The reaction O-H* + Ru(cymene)(chd) → O-Ru(chd)(cymene·H)* (Ru(cymene)(chd) = (1,3-cyclohexadiene)(p-cymene)ruthenium) on a-SiO2 with an OH site density of 4.1 sites/nm² (1.45 nm² periodic slab, gas held at 10 Pa) was studied in transition-state theory on rev-vdW-DF2//r²SCAN+rVV10 (remark: this method missed its lab check on sticking probabilities; a lower path may exist; one patch of a glass that a learned potential made; the adsorbed and transition states count from slightly different forms of the surface; the reference surface relaxed to a lower form; the slab has a lower form; with estimated vibrations), where its log10(k/s⁻¹) from the adsorbed state at 250 °C equals 0.5. oxygen vacancy, amorphous InGaZnO4, 270 K/ps cooling (structure 1, 168 atoms per cell) was studied in r²SCAN + transition-state theory (remark: a learned potential made the glass; not checked against measurements; corrected for the glass's own relaxation), where its activation energy of the defect diffusion coefficient, charge +2, 100–400 °C equals 1.46 eV and its common logarithm of the pre-exponential diffusion constant D₀ in cm² s⁻¹, charge state +2, 100 to 400 °C equals -1.0.